Al–O scission reaction between HF and a water-solvated aluminum silicate cluster (Al(OH)2(H2O)-OSi(OH)3), plus 3 explicit H2O, etchant conc. 1 M, route beginning with attachment of the incoming group to the metal by PBE0-D3(BJ)/SMD//B3LYP-D4 (remark: this method missed its lab check; the metal has fewer neighbors than in many solids, so may react far more easily than its film; the metal may hold too few waters; ωB97M-V's barriers on metals are below measured ones; forms with a further bridge, which can be much lower, were left out) => overall free-energy barrier ΔG‡ (25 °C, largest climb from the reactants or any earlier minimum) 47.6 kJ/mol, base-10 logarithm of the per-bond Eyring rate in s⁻¹ at 25 °C and an etchant concentration of 1 mol L⁻¹ 4.5
the aqueous cleavage of the Si-O bond of Si(OH)3-OSiF3 (a cluster model of SiO2) by water, 3 further explicit waters, in pure water, an alternative to the lowest path found, associative path by PBE0-D3(BJ)/SMD//B3LYP-D4 (remark: this method missed its lab check) => overall free-energy barrier ΔG‡ (25 °C, largest climb from the reactants or any earlier minimum) 81.9 kJ/mol